C13H11Br2N2Sb (Cm, No. 8), (001) biaxial strain, ε = -0.8% | r²SCAN | calculated lowest direct band-gap energy E_dir 2.298 eV
Ta2CrGe3C6 (P3m1, No. 156) | r²SCAN | S-wave velocity of the polycrystalline material 3.495 km/s | Debye characteristic temperature from elastic data 497.1 K
TiSnSSe3, sheet | PET-OMat-S (machine-learned potential) | formation enthalpy -0.71 eV atom⁻¹
Sc5RhPd4 (P4/mmm, No. 123) | GGA-PBEsol | formation enthalpy -0.91 eV atom⁻¹
Nb3C2N (Immm, No. 71) | LAK | calculated bandgap energy 0.00 eV
SrVF6 (R-3m, No. 166) | GGA-PBEsol | average volume per atom 12.6 Å³/atom
Cs2GeClBr3 (Immm, No. 71), (001) biaxial strain, ε = -3% | GGA-PBEsol | electron effective mass m* 0.13 m0
SrY2H8 (P4/mmm, No. 123) | HSE | calculated lowest direct band-gap energy E_dir 0.363 eV | directionally averaged hole effective mass (harmonic mean) 0.291 m0
Ga2AsBi (I-42d, No. 122) | r²SCAN | average volume per atom 27.0 Å³/atom
Nb2Ti4Co3 (P-3m1, No. 164) | r²SCAN | net magnetization 0.31 μB per atom
SiGeO4 (I-4), +5.4% shear strain between [100] and [001] | r²SCAN | electron effective mass m* 0.54 m0
Nb4Pt5Pd (P4/mmm, No. 123) | LDA | density of states within about 0.2 eV of the Fermi energy 0.703 states/eV per atom
Sr4Sc2C (I41/amd, No. 141), under an applied pressure of 4.5 GPa | PET-MAD-S 1.6 (machine-learned potential) | average volume per atom 30.2 Å³/atom
Cs3OsS4 (I4/mmm, No. 139) | MACE-MPA-0 (machine-learned potential) (remark: doubtful: it relaxed to a cell whose proportions differ from the given one's by over 8%) | average volume per atom 35.9 Å³/atom
HfWO5 (C2/m), +1% uniaxial strain along [001] | r²SCAN | d_max from O to its first coordination shell 2.263 Å | average transverse strain -0.413 %
Ba2Ni3PtP8 (P-4m2, No. 115) | HLE17 | density of states within about 0.4 eV of the Fermi energy 0.367 states/eV per atom